Calculated properties

| compound | space group | method | result |
|---|---|---|---|
| Au$_{3}$Ni$_{2}$Ti$_{3}$ | P-62m, no. 189 | r²SCAN | avg. Bader charge (Ti) 1.52 e; avg. Bader charge (Ni) -0.83 e; avg. Bader charge (Au) -0.96 e |
| Au$_{2}$In$_{3}$RhY$_{3}$ | P-62m, no. 189 | r²SCAN | avg. Bader charge (Y) 1.73 e; avg. Bader charge (Rh) -1.32 e; avg. Bader charge (Au) -1.79 e; avg. Bader charge (In) -0.09 e |
| H$_{2}$STl$_{2}$ | C2/m, no. 12 | r2SCAN+rVV10 | avg. Bader charge (Tl) 0.51 e; avg. Bader charge (H) -0.01 e; avg. Bader charge (S) -0.99 e |
| AgHgRbSe$_{2}$ | C2/m, no. 12 | r2SCAN+rVV10 | avg. Bader charge (Rb) 0.81 e; avg. Bader charge (Ag) 0.28 e; avg. Bader charge (Hg) 0.30 e; avg. Bader charge (Se) -0.69 e |
| CaFeRuGe2 | I-4m2 | r²SCAN | avg. Bader charge (Ca) 1.40 e; avg. Bader charge (Fe) 0.29 e; avg. Bader charge (Ru) -0.58 e; avg. Bader charge (Ge) -0.55 e |
| Rb2CuHCl6 | I4/mmm | r2SCAN+rVV10 | avg. Bader charge (Rb) 0.88 e; avg. Bader charge (Cu) 1.01 e; avg. Bader charge (H) 0.42 e; avg. Bader charge (Cl) -0.53 e |
| Cd2OSe | Pnma | r²SCAN | avg. Bader charge (Cd) 1.04 e; avg. Bader charge (O) -1.20 e; avg. Bader charge (Se) -0.88 e |
| AlFeNi$_{14}$ | Amm2, no. 38 | r²SCAN | avg. Bader charge (Fe) 0.16 e; avg. Bader charge (Ni) -0.16 e; avg. Bader charge (Al) 2.03 e |
| CaCuMg | P-62m, no. 189 | r²SCAN | avg. Bader charge (Ca) 1.30 e; avg. Bader charge (Mg) 1.06 e; avg. Bader charge (Cu) -2.36 e |
| C8H10Br2 | C2/c | r2SCAN+rVV10 | avg. Bader charge (C) -0.01 e; avg. Bader charge (H) 0.04 e; avg. Bader charge (Br) -0.14 e |
| HfZr3Cu4 | Cm | r²SCAN | avg. Bader charge (Hf) 1.23 e; avg. Bader charge (Zr) 1.26 e; avg. Bader charge (Cu) -1.26 e |
| B$_{4}$H$_{16}$KY | Cmcm, no. 63 | r²SCAN | avg. Bader charge (K) 0.89 e; avg. Bader charge (Y) 2.11 e; avg. Bader charge (B) 1.76 e; avg. Bader charge (H) -0.63 e |
| Al$_{5}$Rh$_{6}$Zr | Cmmm, no. 65 | r²SCAN | avg. Bader charge (Zr) 1.70 e; avg. Bader charge (Rh) -1.90 e; avg. Bader charge (Al) 1.94 e |
| Pd$_{9}$PtSb$_{2}$ | P4/mmm, no. 123 | r²SCAN | avg. Bader charge (Pd) -0.12 e; avg. Bader charge (Pt) -0.29 e; avg. Bader charge (Sb) 0.68 e |
| ScMgSb | P4/nmm | r²SCAN | avg. Bader charge (Sc) 1.21 e; avg. Bader charge (Mg) 1.16 e; avg. Bader charge (Sb) -2.36 e |
| AsBaPRh$_{2}$ | I4mm, no. 107 | r²SCAN | avg. Bader charge (Ba) 1.30 e; avg. Bader charge (Rh) -0.21 e; avg. Bader charge (As) -0.43 e; avg. Bader charge (P) -0.43 e |
| Ba2ScPt4Sn3 | P-4m2 | r²SCAN | avg. Bader charge (Ba) 1.28 e; avg. Bader charge (Sc) 1.56 e; avg. Bader charge (Pt) -1.34 e; avg. Bader charge (Sn) 0.41 e |
| Mn$_{2}$PrSi$_{2}$ | I4/mmm, no. 139 | r²SCAN | avg. Bader charge (Pr) 1.51 e; avg. Bader charge (Mn) 0.35 e; avg. Bader charge (Si) -1.10 e |
| YRu2Zn2C | P4/mmm | r²SCAN | avg. Bader charge (Y) 1.79 e; avg. Bader charge (Ru) -0.13 e; avg. Bader charge (Zn) -0.21 e; avg. Bader charge (C) -1.10 e |
| ThNi2Al3 | P6/mmm | r²SCAN | avg. Bader charge (Th) 1.60 e; avg. Bader charge (Ni) -1.93 e; avg. Bader charge (Al) 0.75 e |
| As$_{2}$Co$_{6}$MgP$_{2}$ | Amm2, no. 38 | r²SCAN | avg. Bader charge (Mg) 1.67 e; avg. Bader charge (Co) 0.13 e; avg. Bader charge (As) -0.60 e; avg. Bader charge (P) -0.62 e |
| GaRhZn$_{2}$ | P6$_{3}$/mmc, no. 194 | r²SCAN | avg. Bader charge (Rh) -1.02 e; avg. Bader charge (Zn) 0.31 e; avg. Bader charge (Ga) 0.41 e |
| O$_{4}$Pd$_{2}$Pr | I4$_{1}$/a, no. 88 | r²SCAN | avg. Bader charge (Pr) 2.26 e; avg. Bader charge (Pd) 1.02 e; avg. Bader charge (O) -1.08 e |
| I$_{2}$RbTl | P4/mmm, no. 123 | r2SCAN+rVV10 | avg. Bader charge (Rb) 0.81 e; avg. Bader charge (Tl) 0.61 e; avg. Bader charge (I) -0.71 e |
| TlSrUBr6 | P-31c | r2SCAN+U | avg. Bader charge (Tl) 0.75 e; avg. Bader charge (Sr) 1.60 e; avg. Bader charge (U) 2.03 e; avg. Bader charge (Br) -0.73 e |
| Br$_{6}$CuHgTl$_{2}$ | C2/m, no. 12 | r2SCAN+U+rVV10 | avg. Bader charge (Tl) 0.72 e; avg. Bader charge (Cu) 0.79 e; avg. Bader charge (Hg) 0.70 e; avg. Bader charge (Br) -0.49 e |
| LaO$_{3}$Rh | Imma, no. 74 | r²SCAN | avg. Bader charge (La) 2.15 e; avg. Bader charge (Rh) 1.34 e; avg. Bader charge (O) -1.16 e |
| Au$_{4}$ScV | P4/mmm, no. 123 | r²SCAN | avg. Bader charge (Sc) 1.70 e; avg. Bader charge (V) 1.27 e; avg. Bader charge (Au) -0.74 e |
| Ag$_{2}$BaIn$_{2}$ | C2/c, no. 15 | r²SCAN | avg. Bader charge (Ba) 1.28 e; avg. Bader charge (Ag) -0.55 e; avg. Bader charge (In) -0.09 e |
| C$_{12}$H$_{11}$CdCl$_{2}$N$_{5}$O$_{3}$ | P-1, no. 2 | r2SCAN+rVV10 | avg. Bader charge (Cd) 1.23 e; avg. Bader charge (C) 0.39 e; avg. Bader charge (O) -0.74 e; avg. Bader charge (N) -0.79 e; avg. Bader charge (H) 0.14 e; avg. Bader charge (Cl) -0.67 e |
| C$_{5}$H$_{8}$CuO$_{5}$ | P2$_{1}$/c, no. 14 | r2SCAN+rVV10 | avg. Bader charge (Cu) 1.27 e; avg. Bader charge (H) 0.19 e; avg. Bader charge (C) 0.68 e; avg. Bader charge (O) -1.23 e |
| AlNiPdZn | P4mm, no. 99 | r²SCAN | avg. Bader charge (Ni) -1.09 e; avg. Bader charge (Pd) -1.12 e; avg. Bader charge (Zn) 0.31 e; avg. Bader charge (Al) 1.91 e |